DFT results

According to r2SCAN+rVV10, tricarbonyl(trimethylenemethane)ruthenium adsorbed on a full inhibitor layer of aniline (bound by aniline → C6H6N* + ½ H2; 3.4 per nm²), less one molecule per cell, on bare WC(0001), ending in W (0.88 nm² cell) (remark: the layer has a lower form) has a shortest distance from the molecule's C to the surface's W of 2.25 Å, a height of the precursor's Ru above the undisturbed layer's top heavy atom of 0.7 Å and a net Bader charge of the adsorbed molecule of -1.71 e.
At the r2SCAN+rVV10 level, tris(methylcyclopentadienyl)yttrium adsorbed on a full inhibitor layer of (dimethylamino)trimethylsilane (bound by SiMe3(NMe2) → SiC5H14N* + ½ H2; 2.0 per nm²), less one molecule per cell, on W (110), bare (in-plane cell area 1.48 nm²) shows a shortest distance from the molecule's C to the surface's W of 2.16 Å, a height of the precursor's Y above the undisturbed layer's top heavy atom of -0.4 Å and a net Bader charge of the adsorbed molecule of -1.10 e.